{"compound": "Si2Sb3", "space_group": "#2", "method": "r2SCAN+rVV10", "density [g/cm³]": 5.13, "energy above competing phases [meV/atom]": 61, "cohesive energy [eV/atom]": 3.54, "states at Fermi level [per eV per atom]": 0.08}
{"compound": "InNbRuS5", "space_group": "#1", "method": "r2SCAN+rVV10", "density [g/cm³]": 4.93, "cohesive energy [eV/atom]": 4.77, "states at Fermi level [per eV per atom]": 0.175}
{"compound": "Co6PtAl", "space_group": "R-3m", "method": "r²SCAN", "density [g/cm³]": 9.92, "energy above competing phases [meV/atom]": 130, "cohesive energy [eV/atom]": 4.85, "states at Fermi level [per eV per atom]": 0.62}
{"compound": "Ce3EuErN5", "space_group": "#160", "method": "r²SCAN", "density [g/cm³]": 8.46, "energy above competing phases [meV/atom]": 18, "states at Fermi level [per eV per atom]": 0.69}
{"compound": "defect pyrochlore silver antimonate", "method": "r²SCAN", "density [g/cm³]": 6.78, "energy above competing phases [meV/atom]": -54, "cohesive energy [eV/atom]": 3.94}
{"compound": "Cu2Sn2O5", "space_group": "#2", "method": "r2SCAN+rVV10", "density [g/cm³]": 6.98, "energy above competing phases [meV/atom]": 78, "cohesive energy [eV/atom]": 4.67, "states at Fermi level [per eV per atom]": 0.19}
{"compound": "ZnIn2SnO6", "space_group": "#33", "method": "r2SCAN+rVV10", "density [g/cm³]": 6.78, "energy above competing phases [meV/atom]": 45, "cohesive energy [eV/atom]": 4.58}
{"compound": "FeAlCr2O6", "space_group": "#146", "method": "r2SCAN+U", "density [g/cm³]": 4.93, "energy above competing phases [meV/atom]": 21}
{"compound": "Nb7V2O9", "space_group": "#123", "method": "r²SCAN", "density [g/cm³]": 6.84, "energy above competing phases [meV/atom]": 33, "cohesive energy [eV/atom]": 6.64, "states at Fermi level [per eV per atom]": 0.41}
{"compound": "BaSiBi", "space_group": "P1", "method": "r²SCAN", "density [g/cm³]": 5.54, "energy above competing phases [meV/atom]": 59, "cohesive energy [eV/atom]": 3.67, "states at Fermi level [per eV per atom]": 0.04}
{"compound": "SnGeO3", "space_group": "#148", "method": "r2SCAN+rVV10", "density [g/cm³]": 5.45, "cohesive energy [eV/atom]": 4.94}
{"compound": "CaFe2ScN3", "space_group": "P2/m", "method": "r²SCAN", "density [g/cm³]": 4.37, "energy above competing phases [meV/atom]": 176, "cohesive energy [eV/atom]": 5.10, "states at Fermi level [per eV per atom]": 0.22}